- defect complex of an oxygen vacancy and an added hydrogen atom near the a-HfO2/a-InGa3Zn2O8 heterointerface, z = 1.0 Å into amorphous HfO2, with z = 0 at interface 1: HISS (remark: one site in one model; shallow levels aren't counted; the passivant doesn't stay bonded at the defect; includes a wider rearrangement of the stack) stable charge state across the a-InGa3Zn2O8 band gap 3 e
- O vacancy in the vicinity of the a-InGa3Zn2O8/a-Al2O3 interface, 1.6 Å deep in the a-InGa3Zn2O8 layer measured from interface 2, bonded to 1 Ga and 2 Zn: DFT-HSE06 (remark: one site in one model; shallow levels aren't counted; includes a wider rearrangement of the stack; a lower structure may be missing) stable charge state across the a-InGa3Zn2O8 band gap 2 e